First-principles data

| Crystal | System | Method | Remark | ΔE_rxn (species adsorbed separately) [eV] |
|---|---|---|---|---|
| the reaction CH3CH2OH* → CH3CH2O* + H* on Ru(0001) precovered with 1.9 (Cp) per nm² | 1.59 nm² cell | rev-vdW-DF2 | not checked against measurements | -0.68 |